Calculated properties

- MgSnP2 (I-42d): a fit to the RPA's screening (on r²SCAN's bands) inverse range of the screening 1.16 Å⁻¹
- Ta2AuN (P-6m2): DFT-r2SCAN density 16.75 g/cm³, energy above competing phases 140 meV/atom, cohesive energy 6.67 eV/atom, states at Fermi level 0.18 per eV per atom
- rhombohedral ZnCaP₂ (R3̄m, #166): DFT-r2SCAN energy of formation -0.33 eV/atom
- trigonal AcLaBr₂ (P3̄m1, #164): r²SCAN+rVV10 energy of formation -1.55 eV/atom
- trigonal Pd₂RbSe₃ (P3̄m1, #164): DFT-HSE06 calculated band gap 1.26 eV
- monoclinic MgGe₂O₄ (P2/m, #10): DFT-r2SCAN volume 12.9 Å³/atom
- orthorhombic Rb₂O (Pnma, #62): r²SCAN+rVV10 calculated band gap 2.62 eV
- hexagonal AlAuTi (P6₃/mmc, #194): DFT-r2SCAN largest atomic moment 0.84 μB, magnetisation 0.00 T, size of the spin polarisation at Fermi level 0.0 %, lead of parallel spins over the best other order -15 meV per magnetic atom